Calculated properties

Formula, Space group, Functional, Remark, Shortest O–X distance (X in the first shell) [angstrom], Distance from O to its farthest first-shell neighbor [angstrom]
W3MoO12, Cm, r2SCAN meta-GGA, -, 1.727, 2.004
portlandite CaH2O2, -, PBE+D3(BJ), doubtful, 0.973, 0.973